compound; symmetry; case; functional; remark; result
the reaction CH2NH2* → CH2* + NH2* on Al-terminated Al3Ta(110); -; -; harmonic transition-state theory on RPBE//rev-vdW-DF2; -; "log10 of the forward rate constant in s⁻¹ (200 °C) -1.1; log10 of the forward rate constant in s⁻¹ (300 °C) 1.6; log10 of the forward rate constant in s⁻¹ (400 °C) 3.5; log10 of the backward rate constant in s⁻¹ (300 °C, per site at unit coverages) -4.8"
reactant complex of the gas-phase reaction Al(CH3)3 + Si(OH)3(Si(OH)3) → Al(Si(OH)3)(CH3)2 + Si(OH)3(CH3); -; "singlet; second reactant: a molecular model of an oxygen vacancy, which is an Si-Si bond; surface modeled: silica"; ωB97M-V//ωB97X-D3(BJ); not checked against measurements; enthalpy at 298 K relative to the separated reactants -85.5 kJ/mol
a free-standing (110) film of 8 cation layers cut from monoclinic (P21/c) Hf0.5Zr0.5O2; -; Hf and Zr in alternate planes, at -1.5% biaxial strain, bare; r2SCAN+rVV10; not checked against measurements; "mean bond length in cation layer 7 (counted from the face with the higher vacuum level) 2.120 Å; mean bond length in cation layer 8 (counted from the face with the higher vacuum level) 2.061 Å"
Al_Hf + V_O complex at the (010)-plane 180° domain wall in Pca2₁ orthorhombic HfO₂; -; Pbca-like DW, reversed tetragonal mode, in-register polar layers, q = +1, pair at nonpolar parent positions (0, 0, 0) and (-0.25, -0.25, -0.25), O site (CN = 3), A_DW = 53 Å² per pair, DW motion via the through-cation-plane O path; HSE06 on r2SCAN+rVV10 geometries; "not checked against measurements; the defect partly reverses its neighbours; the defect changes its form as the wall passes; a layer can be half reversed, so the wall's places are only nominal; uncorrected for its images' field, which can attract the wall"; "barrier for the wall to step through the defect (easier direction) 0.862 eV; barrier for the wall to step through the defect (harder direction) 0.971 eV; highest overall climb for the wall to pass the defect (easier direction) 1.127 eV; highest overall climb for the wall to pass the defect (harder direction) 1.366 eV"
reaction AlH₂(OSiH₃)(g) + e⁻ → AlH(OSiH₃)⁺(g) + H(g) + 2e⁻; -; -; B2GP-PLYP-D3(BJ)//ωB97X-D3(BJ); not checked against measurements; thermochemical threshold energy at 0 K 10.44 eV
a free-standing (-101) film of 8 cation layers cut from monoclinic (P21/c) HfO2; -; with 1 × (O added as a peroxide) on each face per 35 Å² cell; one-shot HSE06 on r2SCAN+rVV10 orbitals and geometries; not checked against measurements; "surface energy (mean of both faces, relative to the crystal and free O2 at 0 K) 1.53 J/m2; energy relative to the bulk monoclinic (P21/c) phase and free O2 at 0 K 415.0 meV per cation; energy change from the bare film (per O added as a peroxide, taking up O2, negative if favorable) 0.131 eV; change in ionisation energy from the bare film (from the bulk band edge, mean of both faces) 1.32 eV"
bare W(110); -; reaction HfCp2Me2 → Hf(C5H5)2Me* + Me* (HfCp2Me2 = bis(cyclopentadienyl)dimethylhafnium), 1.13 nm² cell; r2SCAN+rVV10; this method missed its lab check on barriers; transition-state energy (relative to the separated reactants) -2.40 eV
clean (0001) facet of Ru; -; "reaction Hf(MeCp)2Me(OMe) → C14H19HfO* + H* (by C-H scission; Hf(MeCp)2Me(OMe) = methoxo(methyl)bis(methylcyclopentadienyl)hafnium) at a full inhibitor layer of trimethoxy(propyl)silane (bound by Si(nPr)(OMe)3 → SiC6H15O3* + ½ H2; 1.9 per nm²), 1.57 nm² supercell, gas pressure 10 Pa"; transition-state theory on rev-vdW-DF2//r2SCAN+rVV10; "not checked against measurements; a product has no bond to the surface, and might desorb; with estimated vibrations"; log10 of the reverse rate constant in s⁻¹ (250 °C) 4.1
isolated Ar⁰–Ag⁰ atom pair; -; lowest electronic state found, head-on collision, vs. center-of-mass energy; scalar-relativistic Hartree-Fock; not checked against measurements; "distance of closest approach (at 1000 eV) 0.578 Å; distance of closest approach (at 3000 eV) 0.3927 Å"
the gas-phase dissociative electron attachment e⁻ + SnH2(PH3) → SnH(PH3)⁻ (as loosely held pieces) + H; -; -; CCSD(T)//ωB97X-D3(BJ); "not checked against measurements; a ground state's spin is unsure"; thermochemical threshold energy at 0 K 1.87 eV
gas-phase dissociative ionization e⁻ + TaMeCl4 → TaCl4 + CH3⁺ + 2 e⁻; -; -; B2GP-PLYP-D3(BJ)//ωB97X-D3(BJ); not checked against measurements; thermochemical threshold energy at 0 K 12.16 eV
α-cristobalite SiO₂(101) slab with a single-silanol surface coverage of 4.9 per nm²; -; ordered monolayer of the silanetriol C11H26O3Si (O-H* + R-Si(OH)3 → O-Si(OH)2R* + H2O, R = undecyl), 4.9 × 10¹⁴ molecules/cm², 2 per cell; rev-vdW-DF2; "this kind of calculation missed its lab check; such tilts were far too large; the silanes aren't cross-linked"; mean tilt of the tails from the surface normal 28.5 degrees
diamond (C); -; substitutional F, charge +2, spin 1/2, about C3v symmetry, nucleus: F with 1 C at 1.46 Å, part of the defect, 1.95 Å from the atom with the most spin; r2SCAN on HSE06 geometries; -; net spin on the atom (in its Voronoi cell) 0.071 electrons
InGaZnO₄ (amorphous, low density, 5.53 g/cm³); -; "Ga atom (neighbours O at 1.85, 1.86, 1.93, 2.01 and 2.18 Å; nearest metal Zn at 2.77 Å; 3.26 Å from the defect) at interstitial H (charge 0; as H on metal; nearest metals Zn at 1.8 Å, Zn at 1.8 Å, Zn at 2.8 Å, Ga at 3.1 Å and Ga at 3.1 Å)"; HSE06 on r2SCAN geometries; "a learned potential made the glass; the structure isn't a minimum in HSE06; this form is never the stable one in HSE06"; "net s spin on the atom (in its PAW sphere) -0.002 electrons; net p spin on the atom (in its PAW sphere) -0.002 electrons; net d spin on the atom (in its PAW sphere) 0.002 electrons"
AlMe2Cl on clean Cu(110); -; associative (non-dissociative) adsorption at 0.93 nm⁻²; rev-vdW-DF2; -; shortest bond from adsorbate Al to surface Cu 2.49 Å
SiO₂ film on the Si(110) substrate; -; "Si atom (bonded to 3 Si at 2.36 to 2.49 Å; 2.1 Å from the defect's centre; 7.0 Å into the Si from the interface) at a Si vacancy (charge 0; 6.7 Å into the Si from the interface) in a stack"; DFT-HSE06; one small model of the interface; intrinsic-atomic-orbital (IAO) charge of Si (ground state) -0.02 e
CH3NC adsorbed on Mo/N-terminated β-Mo2N(001); -; -; r2SCAN+rVV10//rev-vdW-DF2; the same calculation in rev-vdW-DF2 missed its lab check; formation energy (against CH4(g), NH3(g) and H2(g)) 1.85 eV
α-Al₂O₃; #167; pair made of N at the O position and N at the O position, defect charge -1, electron spin 1/2, point symmetry ~C1; DD-PBE0 on HSE06 geometries; -; "net spin on all the Al atoms 0.04 electrons; net spin on all the N atoms 0.89 electrons; net spin on all the O atoms 0.07 electrons"
clean (110) facet of Mo; -; "reaction MoOCl4 → MoOCl3* + Cl* at a full inhibitor layer of (dimethylamino)trimethylsilane (bound by SiMe3(NMe2) → SiC5H14N* + ½ H2; 2.0 per nm²), 1.54 nm² supercell, gas pressure 10 Pa"; transition-state theory on optB88-vdW//r2SCAN+rVV10; "not checked against measurements; an upper limit; the inhibitors move aside, over an unknown barrier; with estimated vibrations"; "log10 of the net rate per site in s⁻¹, ignoring competing reactions (250 °C) 4.2; log10 of the net rate per site in s⁻¹, ignoring competing reactions (400 °C) 4.1; log10 of the net rate per site in s⁻¹, ignoring competing reactions (550 °C) 4.1"
Si(110) covered with hydrogen except at the reacting site; -; band of the wag of H bonded to two Si (one mode per cell) at the reacting site after the step Si2H5* → SiH* + SiH4(g) (at two bonded surface atoms (Si-Si2H5 and Si-H)), lateral cell size 1.3 nm²; DFT-PBEsol; the product may have lower forms; harmonic wavenumber 677 cm-1
reaction Ti(N(CH3)2)4* → Ti(N(CH3)2)3* + N(CH3)2* on Si-terminated C54-TiSi2(111) precovered with 8.8 Cl per nm²; -; simulation cell of 1.82 nm² in the surface plane; harmonic transition-state theory on r2SCAN+rVV10//rev-vdW-DF2; "the same calculation in rev-vdW-DF2 missed its lab check on clean surfaces' barriers; the surface itself rearranges; an adsorbed state may be short-lived; only a state on top of the layer, and a chemisorbed one may have been missed; the layer rearranges into a higher form than its reference, and a lower one may exist; may include a further rebuilding of the surface; only an estimate, as no saddle converged; may be too fast, as any rise to the separated fragments isn't counted"; "log10 of the forward rate constant in s⁻¹ (200 °C) 6.0; log10 of the forward rate constant in s⁻¹ (300 °C) 6.5; log10 of the forward rate constant in s⁻¹ (400 °C) 6.8"
β-Si₃N₄(0001) slab carrying 6.0 OH and 6.0 NH surface groups per nm²; -; reaction O-H* + Hf(MeCp)2Me(OMe) → O-Hf(MeCp)2Me* + MeOH (Hf(MeCp)2Me(OMe) = methoxo(methyl)bis(methylcyclopentadienyl)hafnium), 1.50 nm² supercell, gas pressure 10 Pa; transition-state theory on ωB97M-V//r2SCAN+rVV10; "r2SCAN+rVV10 missed its lab check on sticking probabilities; the slab has a lower form"; log10 of the rate constant of the reaction from the adsorbed state in s⁻¹ (250 °C) 3.5
the reactant complex of the gas-phase protolysis SiH2Cl2 + (CH3)2NNH2 → SiHCl2NHN(CH3)2 + H2; -; singlet; r2SCAN-D4//ωB97X-D3(BJ); not checked against measurements; enthalpy at 298 K relative to the separated reactants -33.5 kJ/mol
C-doped monoclinic HfO₂ (P21/c) with 6.25% of cation sites substituted; -; stress-free, Hf₃₀C₂O₆₄ SQS supercell, one configuration; r2SCAN+rVV10; not checked against measurements; energy relative to the polar Pca21 phase -47.1 meV per formula unit